Calculated properties

When TiAl (Pmm2, no. 25) is calculated with SCAN (remark: doubtful: it includes the strain energy of another functional's geometry), the E_form is -0.25 eV/atom. As measured, TiAl (P4/mmm) has a formation enthalpy of -75 kJ/mol (298 K). When Ge2C (Fd-3m, no. 227) is calculated with PBEsol (remark: doubtful: it includes the strain energy of another functional's geometry), the E_form is 0.83 eV/atom. When Tb4Co4Ge7 (I4/mmm, no. 139) is calculated with PBE, the E_form is -0.58 eV/atom. When MnFe2Ge2 (Pbcm, no. 57) is calculated with PBE, the E_form is -0.02 eV/atom. We ran r2SCAN on PbGe2C3 (P3m1, no. 156) and found that its E_form is 0.81 eV/atom. When Mg10TlCd (C2, no. 5) is calculated with r2SCAN, the E_form is -0.03 eV/atom. When AlB3N4 (Pmm2, no. 25) is calculated with PET-OMAD-S (machine-learned potential) (remark: doubtful: it includes the strain energy of another functional's geometry), the E_form is -0.90 eV/atom. When Au4Cu5Sn3 (P3m1) is calculated with r2SCAN (remark: doubtful: it includes the strain energy of another functional's geometry), the E_form is 0.07 eV/atom. When CsLaBi (I4/mmm, no. 139) is calculated with PBE, the E_form is -0.56 eV/atom. We ran PET-OMAD-S (machine-learned potential) on GaB5N5P (P3m1, no. 156) (remark: doubtful: it includes the strain energy of another functional's geometry) and found that its E_form is -0.30 eV/atom. We ran optB86b-vdW on Ti2AgCu3 (P3m1, no. 156) and found that its E_form is 0.10 eV/atom. When BaCaTi2O6 (P4/mmm, no. 123) is calculated with PBE, the E_form is -3.08 eV/atom. When 15R-SiC (R3m, no. 160) is calculated with r²SCAN+D3(BJ), the E_form is -0.38 eV/atom. As measured, it has a formation enthalpy of -65.6 kJ/mol (15R, 298 K). We ran PBE on TiGeC2 (P6_3mc, no. 186) and found that its E_form is 0.16 eV/atom. We ran rSCAN on RhCo3 (P-6m2) (remark: doubtful: it includes the strain energy of another functional's geometry) and found that its E_form is 0.04 eV/atom. When Sn2AlBiO6 (Fm-3m) is calculated with PBE (remark: doubtful: it includes the strain energy of another functional's geometry), the E_form is -1.21 eV/atom.